Simulation summary

When Cs<sub>3</sub>NdMo<sub>3</sub>O<sub>12</sub> (Pnma) is calculated with DFT-r2SCAN, the O 2p orbital occupancy per atom is 4.8 and the centre of gravity of the occupied O 2p states with respect to the top of the valence band is -1.70 eV.